The (110) surface of ScNi2Sb (Fm-3m) (4.4 Å film) was studied in DFT-r2SCAN, where its vacuum work function equals 3.66 eV.
Within DFT-HSE06, a Ge dopant on a Sb site (Ge(Sb)) (site 4 of 6) in a sheet of Sb2SSeTe (on 1 of 18 sublattice sites) (remark: doubtful: the cells may differ in a second way, such as a distortion that only some of them made, so their differences needn't come from the stated change) is found to have a vacuum work function of 5.70 eV.
Within HISS, a (100)-oriented surface of W7Ag (Cmmm, No. 65) (thickness t = 7.9 Å) is found to have a vacuum work function of 4.14 eV.
A (110)-oriented surface of LaAgInGa (F-43m, No. 216) (thickness t = 12.6 Å) was studied in DFT (LDA), where its vacuum work function equals 4.07 eV.